With ωB97X-D3(BJ), we obtain for the transition state for the insertion reaction MoBr4 + SiF2 → Mo(SiBrF2)Br3 in the gas phase (triplet pathway, step 2 of 2) a distance between the Mo and Br atoms whose bond is broken in the reaction of 2.57 Å, a Mayer bond order for the molybdenum–bromine bond that undergoes cleavage in the reaction of 0.68, a d(Mo–Si) for the bond formed by the reaction of 2.41 Å, a Mayer bond order of the new Mo–Si bond made by the reaction of 0.94, a d(Si–Br) for the bond formed by the reaction of 2.37 Å and a Mayer bond order of the new Si–Br bond made by the reaction of 0.73.